crystal, functional, remark, harmonic heat capacity (500 K) [J/(g K)], harmonic heat capacity (600 K) [J/(g K)]
"glassy C-B-N (26 at.% B and 9 at.% N, balance C, 2.382 g/cm3)", r²SCAN+rVV10, a learned potential made the glass, 1.35, 1.51
"melt-quenched amorphous Co-Fe-Ta-Zr (38 at.% Fe, 11 at.% Ta and 7 at.% Zr, balance Co)", r²SCAN, a learned potential made the glass; some cells are partly ordered, 0.329, 0.332
amorphous Fe63B14Co13Ta10, r²SCAN, a learned potential made the glass, 0.378, 0.383
glassy IGZO (Zn:In:Ga = 55:24:21), r²SCAN+rVV10, a learned potential made the glass, 0.516, 0.531